Computed values

Hf3ZrTe5Se3 [Cm] by PBE+D3(BJ) => formation enthalpy -1.01 eV atom⁻¹
ordered W0.5Mo0.5 [Pmm2] by PET-OMAD-S (machine-learned potential) => formation enthalpy 0.00 eV atom⁻¹
Hf2ZrS5Se [Cm] by PBE+D3(BJ) => formation enthalpy -1.63 eV atom⁻¹
ordered Mg0.5Hg0.5S0.25Te0.75 [Pmm2] by LDA => formation enthalpy -0.57 eV atom⁻¹
SnSi2 [Imma] by LDA (remark: doubtful: it includes the strain energy of another functional's geometry) => formation enthalpy 0.12 eV atom⁻¹
AlBCO [P3m1] by SevenNet-0 (machine-learned potential) (remark: doubtful: it includes the strain energy of another functional's geometry) => formation enthalpy -1.13 eV atom⁻¹
fluorite-type CoSi2 [Fm-3m] by AM05 (remark: doubtful: it includes the strain energy of another functional's geometry) => formation enthalpy -0.61 eV atom⁻¹ [experiment: formation enthalpy -24.6 kcal/mol (298 K)]
rhombohedral GeSe, two-dimensional structure, 1L by optB88-vdW (remark: doubtful: it includes the strain energy of another functional's geometry) => formation enthalpy -0.09 eV atom⁻¹
NiZnAs2Te2 [Pmn21] by PBEsol => formation enthalpy -0.05 eV atom⁻¹
GaP by PBE+D4 (remark: doubtful: it includes the strain energy of another functional's geometry) => formation enthalpy -0.40 eV atom⁻¹ [experiment: formation enthalpy -24.4 kcal/mol (sphalerite, 298 K, dissociation pressure)]
ordered Sn0.5Si0.5O2 [Cmmm] by LAK (remark: doubtful: it includes the strain energy of another functional's geometry) => formation enthalpy -2.27 eV atom⁻¹
WPtNi [Imm2] by LDA (remark: doubtful: it includes the strain energy of another functional's geometry) => formation enthalpy -0.26 eV atom⁻¹